Compound	Symmetry	Theory	Remark	Enthalpy of mixing ΔH_mix from the P21/m end members BaSrTiS4 and BaSrTiSe4 [meV per atom]
BaSrTiSeS3	P21	r2SCAN	doubtful: the cell and its end members may not have kept one structure	8.772